rhombohedral Co3Ga2Al2 (R-3m, rhombohedral) by SevenNet-0 (machine-learned potential) => lowest optical phonon at the zone centre (negative if imaginary) 97.91 cm⁻¹
zinc-blende HgSe (F-43m), As substituting for Hg, 1 in 16 by DFT (r2SCAN) => theoretical widest gap near the Fermi level 0.380 eV, theoretical gap between filled and empty levels 0.000 eV [lab value: undoped HgSe (F-43m): band gap 0.0 eV (zero-gap material)]
monoclinic SrCuInSe3(010) surface (P21/m, monoclinic), 10.1 Å slab by rMS-RPBEl => ionization potential 4.8 eV
orthorhombic Zr3SiN (Cmcm, orthorhombic), indium on the silicon site, substituted fraction x = 1/6 by DFT (PBEsol) => substitution energy 1.9 eV
cubic TiNi2Al(110) surface (Fm-3m, cubic), 8.2 Å slab by DFT (r2SCAN) => density of states within about 0.2 eV of the Fermi level 0.655 states/eV per atom
hexagonal MgPdGa(10-10) surface (P-62m, hexagonal), 21.3 Å slab by r2SCAN+SOC => work function 4.3 eV
monoclinic InGaAl4P2Sb4 (Cm, monoclinic) by DFT (PBEsol) (remark: doubtful) => mean electronic relative permittivity 12.39, long-wavelength refractive index (mean over directions) 3.521
tetragonal SrPd4Bi2(100) surface (P42/mnm, tetragonal), 12.3 Å slab by DFT (r2SCAN) => surface energy 0.7 J/m2
orthorhombic ScTaC2 (Pmmn, orthorhombic) by DFT (PBEsol) => bulk modulus 248 GPa
BaPtZn (P63/mmc), (11-20) surface, 4.4 Å film by optB88-vdW (remark: doubtful) => work function 1.6 eV
Ni5SnSe2 (Fmmm) by r2SCAN+rVV10 => lattice constant a 5.184 Å, lattice constant b 5.185 Å, lattice constant c 18.10 Å, density 7.782 g/cm³, mean distance to the nearest neighbour 2.383 Å, mean distance from Sn to its 12 nearest neighbours 2.603 Å
hexagonal HfV6Ge6(10-11) surface (P6/mmm, hexagonal), 11.7 Å slab by DFT (r2SCAN) => mean distance to the nearest neighbour 2.552 Å, distance between the film's outermost nuclei 10.54 Å, shortest distance between two atoms 2.336 Å
hexagonal Fe3Sn, chromium on the iron site, substituted fraction x = 1/18 by hybrid DFT (HSE06) => density of states within about 0.4 eV of the Fermi level 0.319 states/eV per atom, spin polarisation near the Fermi level -21.49 %, net spin moment of the cell 54.42 μB, largest spin moment on one atom 3.685 μB
trigonal Mo2V2STe7 (P3m1, trigonal), tantalum on the vanadium site (6-fold site), substituted fraction x = 1/6 by BEEF-vdW (remark: doubtful: it includes the strain energy of another functional's geometry) => substitution energy 0.1 eV
orthorhombic HfV3Bi2 (Cmcm, orthorhombic) by DFT (PBEsol) => magnetic moment 0.2 μB/atom
rhombohedral TiGaF6 (R-3, rhombohedral), tin on the titanium site, substituted fraction x = 1/4 by DFT-LDA (remark: doubtful: it includes the strain energy of another functional's geometry) => substitution energy 3.5 eV